{"compound": "2H-molybdenum diselenide", "system": "Gd_Mo", "method": "HSE06", "Gd–Se nearest-neighbour bond length for charge 0 [angstrom]": 2.72, "Gd dopant offset from the lattice site at q = 0 [angstrom]": 0.00, "Gd–Se nearest-neighbour bond length for charge -1 [angstrom]": 2.72, "Gd dopant offset from the lattice site at q = -1 [angstrom]": 0.01, "Gd–Se nearest-neighbour bond length for charge -2 [angstrom]": 2.71, "Gd dopant offset from the lattice site at q = -2 [angstrom]": 0.04}